At the a mean-field microkinetic model on RPBE//rev-vdW-DF2 (worse than guessing on published processes) level, the RuCp2–O2–H2 thermal Ru ALD process on Ru(10-15) (doses: 10 Pa for 2 s then 100 Pa for 10 s then 100 Pa for 10 s, with 5 s purges) (remark: this model missed its lab check; every site acts as a step edge in the model; the precursor already loosens a ligand as it lands; the model has no sink for the precursor's carbon, so any that stays limits growth; no growth of Ru; that may be false, as this functional puts deposition too far uphill) shows a net growth per cycle (GPC) of Ru at 100 °C of 0.00 atoms/nm².